Calculated properties

Compound & Case & Method & Remark & E_seg (vs. film center, < 0 favorable) [eV per Mg] \\
\hline
a free-standing (101) film of 6 cation layers cut from tetragonal (P42/nmc) Hf0.5Zr0.5O2 & indexed on a 3.6 × 3.6 × 5.2 Å cell, Hf and Zr in alternate planes, bare, doped with 1 Mg for Hf and 1 O vacancy per 45 Å² cell, dopants in the second cation layer & LDA on r2SCAN+rVV10 geometries & the same calculation in r2SCAN+rVV10 missed its lab check; the doped film is only metastable; includes the doped film's leaving its phase with the dopants in the middle & -0.401 \\